Sr2GdOsO6 (space group C2/m, #12) | DFT (r2SCAN) | net magnetic moment μ: 0.00 μB/atom
Sr2PdAu3Ga4 (space group P-4m2) | DFT (r2SCAN) | cell volume per atom: 21.0 Å³ per atom